- amorphous InGaZnO4 (cooled at 3 K/ps), Zn atom (bonded to 4 O; 3.81 Å from the defect) at an O vacancy holding one H (charge -1; as H on metal; the missing O was bonded to 1 Ga and 2 Zn; nearest metals Ga at 1.8 Å, Zn at 2.0 Å, Zn at 2.7 Å, Ga at 3.0 Å and Ga at 3.3 Å): r²SCAN (remark: such values missed their lab check; a learned potential made the glass; metals trap two of the electrons, and in HSE06 such forms are almost never as stable as charge +1; includes a lasting rearrangement of the glass) quadrupole coupling C_Q of ⁶⁷Zn 29.8 MHz, field-gradient asymmetry η 0.48